Simulation summary

According to PBE, TaTiRu₂(110) surface (P4/mmm, No. 123) (thickness t = 6.6 Å) has a work function of 4.56 eV.